Compound & Symmetry & Case & Functional & Surface energy [J/m²] \\
\hline
beta-yttrium disilicate & - & (110) face, 16.1 Å slab & DFT (PBE) & 0.93 \\
CoCuSi2 & Pmn21 & (010) surface, 5.2 Å film & DFT (PBE) & 1.72 \\
HfZrO4 & I41/a & (110) surface, 7.2 Å film & MACE-MPA-0 (machine-learned potential) & 0.89 \\
yttrium niobate & P2/c & (001) face, 8.0 Å slab & DFT (PBE) & 0.80 \\